Q: What does DFT-r2SCAN give for orthorhombic Rh5Pt6Zn intermetallic in Immm?
A: The 4d orbital population per Rh atom (occupied states) is 8.2, the barycentre of the filled part of the Rh 4d band referenced to the Fermi energy is -2.73 eV, the 5d orbital population per Pt atom (occupied states) is 8.9, the barycentre of the filled part of the Pt 5d band referenced to the Fermi energy is -3.74 eV, the 3d orbital population per Zn atom (occupied states) is 10 and the barycentre of the filled part of the Zn 3d band referenced to the Fermi energy is -7.23 eV.

Q: What does DFT-r2SCAN give for tetragonal YBi2O4Se in P4/mmm?
A: The 2p orbital population per O atom (occupied states) is 5.0, the barycentre of the filled part of the O 2p band referenced to the Fermi energy is -2.70 eV, the 4p orbital population per Se atom (occupied states) is 4.6 and the barycentre of the filled part of the Se 4p band referenced to the Fermi energy is -1.11 eV.

Q: What does r2SCAN+rVV10 give for triclinic ZnIn2SnCl6 (zinc indium tin chloride) in P1?
A: The 3d orbital population per Zn atom (occupied states) is 10, the zinc 3d band centre (filled states only, valence band top at zero) is -6.42 eV, the 5s orbital population per In atom (occupied states) is 1.8, the indium 5s band centre (filled states only, valence band top at zero) is -2.24 eV, the 5p orbital population per In atom (occupied states) is 0.9 and the 5s orbital population per Sn atom (occupied states) is 1.8.

Q: What does r2SCAN+U give for rhombohedral MnCr2TiO6 (manganese chromium titanium oxide) in R3?
A: The 2p orbital population per O atom (occupied states) is 5.0 and the oxygen 2p band centre (filled states only, valence band top at zero) is -4.01 eV.

Q: What does DFT-r2SCAN give for tetragonal Ca2IrCu intermetallic in P4/mmm?
A: The 5d orbital population per Ir atom (occupied states) is 8.7, the barycentre of the filled part of the Ir 5d band referenced to the Fermi energy is -1.86 eV, the 3d orbital population per Cu atom (occupied states) is 9.9 and the barycentre of the filled part of the Cu 3d band referenced to the Fermi energy is -2.73 eV.

Task: estimate the DFT-r2SCAN result for tetragonal Ca2RhAgC (calcium rhodium silver carbide) in P4/mmm.
Answer: 4d orbital population per Rh atom (occupied states) 8.3, barycentre of the filled part of the Rh 4d band referenced to the Fermi energy -2.60 eV, 4d orbital population per Ag atom (occupied states) 9.9, barycentre of the filled part of the Ag 4d band referenced to the Fermi energy -4.74 eV, 2p orbital population per C atom (occupied states) 3.6 and barycentre of the filled part of the C 2p band referenced to the Fermi energy -2.96 eV

Task: estimate the r2SCAN+rVV10 result for C15H12Cl2O2 in P-1.
Answer: 2p orbital population per C atom (occupied states) 2.7, carbon 2p band centre (filled states only, valence band top at zero) -4.68 eV, 1s orbital population per H atom (occupied states) 0.7, hydrogen 1s band centre (filled states only, valence band top at zero) -5.60 eV, 2p orbital population per O atom (occupied states) 4.6 and oxygen 2p band centre (filled states only, valence band top at zero) -4.67 eV

Q: What does DFT-r2SCAN give for Zn3Al12Ge in P4/mmm?
A: The 4p orbital population per Ge atom (occupied states) is 2.7 and the barycentre of the filled part of the Ge 4p band referenced to the Fermi energy is -4.31 eV.